First-principles data

* rhombohedral NiFe (No. 166), (10$\bar{1}$0) face, 5.0 Å thick film: EAM (force field) surface energy 1.8 J/m2
* Ti2Cr6CN3 (C2): MACE-MPA-0 (machine-learned potential) shear modulus (Hill average) 73.33 GPa, Young's modulus (Hill average) 191.5 GPa, highest zone-centre vibration of the computed cell 613.1 cm⁻¹, energy of mixing from Ti8CN3 and Cr8CN3 in the C222 structure -29.78 meV/atom, Poisson's ratio (Hill average) 0.306, longitudinal speed of sound in a polycrystal 6.475 km/s
* trigonal MgCd$_{2}$Te$_{3}$ (No. 156), (11$\bar{2}$0) face, 7.0 Å thick film: HSE06@PBE theoretical band gap 2.4 eV
* tetragonal CdZn$_{2}$S$_{3}$ (No. 119), (100) face, 5.9 Å thick film: PBEsol+D3(BJ) ionization energy 5.9 eV